DFT results

Within r2SCAN on HSE06 geometries, C incorporated on the N sublattice paired with a N monovacancy in cubic boron nitride (charge -1, spin 1/2, about Cs symmetry, nucleus: B with 3 N at 1.53 to 1.64 Å, 2.62 Å from the atom with the most spin, mean of 2 alike) (remark: in a test radical the isotropic part was over 25% off the all-electron value) is found to have an a_iso(¹¹B) of 127 MHz and an axial part b of the boron-11 hyperfine tensor (where A∥ = a + 2b) of 13.0 MHz.